Calculated properties

transition-state theory on optB88-vdW//r²SCAN+rVV10 predicts that the reaction Ru(tmm)(CO)3 → Ru(tmm)(CO)2* + CO (Ru(tmm)(CO)3 = tricarbonyl(trimethylenemethane)ruthenium) on GaN(0001) slab in which three of every four top gallium atoms carry OH and the fourth carries H2O (1.05 nm² cell, gas at 10 Pa) (remark: r2SCAN+rVV10 missed its lab check on sticking probabilities; the polar slab has an unscreened field; the slab has a lower form) has a log10(net TOF / s⁻¹) at 150 °C, without competing reactions of -12.7, a log10(net TOF / s⁻¹) at 250 °C, without competing reactions of -10.3, a log10(net TOF / s⁻¹) at 350 °C, without competing reactions of -8.6 and a log10(net TOF / s⁻¹) at 450 °C, without competing reactions of -7.4.
transition-state theory on optB88-vdW//r²SCAN+rVV10 predicts that the reaction aniline → NHPh* + H* (by N-H scission) on clean CoSi2(111) terminated by a Si-Co-Si trilayer (1.10 nm² cell, gas at 10 Pa) (remark: r2SCAN+rVV10 missed its lab check on sticking probabilities; assumes that the H is carried off; with estimated vibrations) has a log10(net TOF / s⁻¹) at 150 °C, without competing reactions of 2.1, a log10(net TOF / s⁻¹) at 250 °C, without competing reactions of 1.6, a log10(net TOF / s⁻¹) at 350 °C, without competing reactions of 1.3 and a log10(net TOF / s⁻¹) at 450 °C, without competing reactions of 1.1.